Calculated properties

compound & symmetry & theory & real part ε$_{1}$ of the complex permittivity for 633 nm light & imaginary part of the dielectric function at 633 nm \\
\hline
monoclinic La$_{2}$NiPd & #11 & r²SCAN & -2.4 & 21 \\